IrCoRu in I4mm / r2SCAN (remark: doubtful: it includes the strain energy of another functional's geometry) / formation energy: 0.11 eV per atom
Al4PAsSb2 in Cm, +1% biaxial strain in the (100) plane / PBEsol / longest distance from As to its first shell of neighbours: 2.565 Å / strain normal to the (100) plane: -0.540 %
WLa₂S₆ in R3̄, at p = 4.5 GPa / PBE / calculated band gap: 0.00 eV
InGdN₂ in R3̄m / PBE / lattice constant a: 3.483 Å / lattice constant c: 16.26 Å / density: 8.750 g/cm³ / mean distance to the nearest neighbour: 2.420 Å / shortest distance from N to its first shell of neighbours: 2.415 Å / longest distance from N to its first shell of neighbours: 2.435 Å
SnZrBa₂O₆ in P4/mmm, biaxially strained by -1.2% in the (001) plane / LDA / hole mass (harmonic mean over directions): 1.341 m_e / energy relative to the unstrained cell: 4.882 meV/atom / mean in-plane stress, positive in tension: -4.722 GPa
Ge₃Si in P4̄m2, [100], [001] shear strain component = +4.5% / GFN1-xTB (tight binding) (remark: without LO-TO splitting) / highest zone-center phonon: 329 cm⁻¹
spinel Sn3N4 in Fd-3m / GLLB-SC / electron effective mass: 0.10 electron masses
MoReSe4 in P-3m1 / PBE+D3(BJ) / formation energy: -0.39 eV per atom